DFT results

formula, symmetry, system, method, remark, result
one Sr atom on free-standing monolayer 1H-TaS2 with O in place of one S of the upper face, -, -, rev-vdW-DF2, the same calculation in r2SCAN+rVV10 missed its lab check, "binding energy (at its deepest site, against the free atom, positive if bound) 5.31 eV; energy relative to the free atom (at the transition state for passing through) -1.10 eV; energy relative to bulk Sr (at its deepest site) -3.73 eV; energy relative to bulk Sr (at the transition state for passing through) 0.48 eV; energy relative to an adatom on the pristine sheet (at its deepest site) -0.57 eV; energy relative to an adatom on the pristine sheet (at the transition state for passing through) 3.64 eV"
In-Zn-O in the amorphous phase (In:Zn at. ratio 2:1), -, "O atom (bonded to 2 In and 2 Zn; 2.97 Å from the defect) at interstitial H (charge -1; as H on metal; nearest metals In at 1.8 Å, Zn at 2.2 Å, Zn at 2.5 Å, In at 2.7 Å and In at 3.0 Å)", HSE06 on r²SCAN geometries, such values missed their lab check; a learned potential made the glass; usually not the lowest form at this charge; includes a lasting rearrangement of the glass, quadrupole coupling C_Q of ¹⁷O 1.30 MHz
As dangling bond (back-bonded to two Ga) near the Al2O3/As-terminated GaAs(001) interface, -, "0.7 Å into the GaAs from interface 1, the upper As-terminated (001) face of GaAs against Al2O3, total charge 0, reaction: among the atoms of As-H + HF, a step that breaks As-H and F-H and forms As-As and H-H", HISS, one path at one site in one model; not checked against measurements, energy of the final state relative to the neutral passivated site alone and HF in the gas -1.53 eV
cubic cadmium telluride, -, "substitutional antimony impurity at the cadmium site (SbCd), overall spin moment 0 μB when the defect charge is +1, 1 μB when it is 0", r²SCAN, from an extrapolated curve; such values missed their lab check, "relaxation energy (charge 0, from the geometry of charge +1) 0.67 eV"
bare monoclinic ZrO2(-111), -, "surface Zr atom (bonded to 6 O, and to N of the adsorbate; 0.9 Å below the adsorbate-free surface's top heavy atom) beside intact adsorbed trisilylamine, coverage 0.75 per nm²", HSE06 ΔSCF on r²SCAN+rVV10 geometries, "its lab check passed, but had no case like this; at best metastable, as a reacted form is lower; less sure for a transition metal in a compound", core-level Zr 3d5/2 binding-energy shift (relative to the substrate's own line) -0.07 eV
non-crystalline WO3, -, "reaction W-O + HBr → W-Br + H-O of one molecule with one W-O bond, for one 1.76 Å W–O bond selected for low product energy, attacked W coordinated by 5 O, leaving O by 2 W, W–O–W angle 126°", r²SCAN+rVV10, "a learned potential made the glass; its cells are open ones, with large voids; the molecule splits at another bond first", zero-point correction to the reaction energy (from the free gas and the empty glass) 0.16 eV
"In-Ga-Zn oxide (amorphous, 5:1:6 metal atomic ratio)", -, "O atom (bonded to 2 In, 1 Ga and 1 Zn; 3.16 Å from the defect) at an O vacancy with one H 2.5 Å away (charge -1; as H on metal; the missing O was bonded to 3 In; the metals nearest to the vacant site are In at 1.9 Å, In at 2.2 Å, In at 2.4 Å, In at 2.5 Å and Ga at 3.6 Å)", r²SCAN, "such values missed their lab check; a learned potential made the glass; it may ionize in a larger cell; metals trap two of the electrons, and in HSE06 such forms are almost never as stable as charge +1; includes a lasting rearrangement of the glass", quadrupole coupling C_Q of ¹⁷O -2.81 MHz; field-gradient asymmetry η 0.80
melt-quenched amorphous InGaZnO4 (quench rate 270 K/ps), -, "In atom (bonded to 6 O; 3.01 Å from the defect) at interstitial H (charge +1; as a hydroxyl; nearest metals Zn at 2.3 Å, Zn at 2.5 Å, Ga at 2.7 Å, Ga at 3.0 Å and In at 3.0 Å)", HSE06 on r²SCAN geometries, "such values missed their lab check, which had only other elements; a learned potential made the glass", quadrupole coupling C_Q of ¹¹⁵In -206 MHz
amorphous In-Ga-Zn oxide (In:Ga:Zn = 1:3:2), -, "O atom (bonded to 2 Ga and 1 Zn; 3.27 Å from the defect) at an O vacancy holding one H (charge +1; as H on metal; the missing O was bonded to 2 Ga and 1 Zn; nearest metals Ga at 1.8 Å, Zn at 2.0 Å, Ga at 2.8 Å, Zn at 3.3 Å and Ga at 3.5 Å)", LAK on r²SCAN geometries, such values missed their lab check; a learned potential made the glass; includes a lasting rearrangement of the glass, quadrupole coupling C_Q of ¹⁷O 5.52 MHz
gas-phase abstraction Sc(Me-amd)3 + H → Sc(CH3NC(CH3)NCH2)(Me-amd)2 + H2, -, "Me-amd: N,N'-dimethylacetamidinate", ωB97X-D3(BJ), -, "activation entropy at 298 K and 1 bar (from separated reactants, doublet path) -93.7 J/(mol K); zero-point contribution to the activation enthalpy (from separated reactants, doublet path) -5.1 kJ/mol"
4H-SiC, P63mc, "Ga on Si's site next to P on C's site, 4H polytype, charge 0, Cs symmetry, local vibrational mode: the only one, in a phonon gap", PBEsol at r²SCAN's lattice, "its lab check passed, but had no case like this", harmonic wavenumber 627 cm-1
"Si0.5Ge0.5(100)-(2×1), with one H on each dimer atom, then modified (H replaced by Cl: 4.9 per nm²)", -, "recoil ejection of SiCl from the surface, kick along the outward normal to the group SiCl as a whole, which has 3 Si-Ge bonds to the surface and whose Si lies 2.03 Å below the highest atom, 1.22 nm² cell at 0 K, one trajectory after a recoil of 7.965 eV", r²SCAN molecular dynamics, -, kinetic energy of the SiCl along the normal (at 120.3 fs) 1.12 eV; kinetic energy of the SiCl along the normal (at 148.9 fs) 0.87 eV; kinetic energy of the SiCl along the normal (at 181.9 fs) 0.69 eV
"hydroxylated α-cristobalite SiO2(101) (single silanols, 4.9 OH/nm²)", -, "reaction O-H* + SiCl4 + NMe3 → O-SiCl3* + NMe3·HCl (first ligand exchange), in-plane supercell area of 1.63 nm²", HSE06-D3(BJ)//r²SCAN+rVV10, -, "theoretical gap of the thin slab with its surface states (before the step) 7.75 eV; highest occupied level of the slab (before the step, relative to vacuum) -9.19 eV; lowest unoccupied level of the slab (before the step, relative to vacuum) -1.44 eV; theoretical gap of the thin slab with its surface states (after the step, with any gaseous product gone) 7.54 eV; highest occupied level of the slab (after the step, with any gaseous product gone, relative to vacuum) -9.02 eV; lowest unoccupied level of the slab (after the step, with any gaseous product gone, relative to vacuum) -1.48 eV"
near-interface V_O–N defect in an a-Al2O3/ML WSe2 stack, -, "d_int = 1.7 Å (in a-Al2O3, from interface #1)", HISS, one site in one model; a lower structure may be missing; not checked against measurements, binding energy (positive if bound) relative to a free N atom (Fermi level at the VBM of monolayer WSe2) 4.14 eV
SiMe3(NMe2) adsorbed on β-Si3N4(10-10) with 4.5 NH2 and 4.5 NH per nm², -, "coverage 0.76 per nm², intact", r²SCAN+rVV10, -, shortest nonbonded distance from adsorbate H to surface H 2.02 Å; largest change in Si-N bond length on adsorption 0.012 Å
Me3SiNMe2/bare IrO2(110), -, "coverage 0.83 per nm², reacted: split into SiC4H12N (on Ir and O) and CH3 (on Ir), 1 Si-C bond opened", rev-vdW-DF2, the same calculation in r2SCAN+rVV10 missed its lab check; the thin slab distorts; other products may be lower, reactive adsorption energy from the gas (negative if exothermic) -5.12 eV